Calculated properties

* Nb2O7V2 in C2/m, monoclinic: PET-OMat-S (machine-learned potential) (remark: without LO-TO splitting) highest-frequency Γ mode without LO–TO splitting 833 cm⁻¹
* S3SeTa8 in I4mm, tetragonal, at p = 6 GPa: rev-vdW-DF2 electronic DOS in a window of about ±0.4 eV centered on the Fermi energy 0.510 states/eV per atom